Simulation summary

antipolar orthorhombic (Pbca) HfO2 with Sc on 6.25% of the cation sites and compensating vacancies on 1.56% of the O sites, clamped to the polar phase's (001) plane at +3% biaxial strain, in its own lowest orientation, one quasi-random Hf30Sc2O63 cell by HSE06 on r2SCAN+rVV10 geometries (remark: not checked against measurements) => calculated band gap (counting any defect levels) 5.2 eV
2H-AlN, vacancy–S defect pair (V_Al–S_N), charge 0, spin 1, about Cs symmetry, nucleus: Al with 3 N at 1.86 to 1.87 Å and 1 S at 2.25 Å, 3.83 Å from the atom with the most spin, mean of 2 alike by DD-PBE0 on HSE06 geometries (remark: the isotropic part lacks core polarization) => isotropic ²⁷Al hyperfine coupling a 2.04 MHz, axial ²⁷Al hyperfine coupling b (A∥ = a + 2b) 0.80 MHz